* Ni9Mg2Ca [R-3m, no. 166], (01-12) slab, 3 Ni termination above Mg: r²SCAN mean tensile surface stress (τ_11 + τ_22)/2 1.0 N/m